First-principles data

crystal & space group & system & method & remark & result \\
\hline
trigonal Cd$_{3}$Ga$_{2}$ & P$\bar{3}$m1 & same cell size and shape as Ag$_{3}$Ga$_{2}$ & HSE06 & doubtful & electronic DOS in a window of about ±0.2 eV centered on the Fermi energy 0.317 states/eV per atom \\
orthorhombic Sr$_{6}$SiGeO$_{2}$ & Imm2 & under an applied pressure of 1.5 GPa & revPBE0 & - & theoretical electronic band gap 1.25 eV \\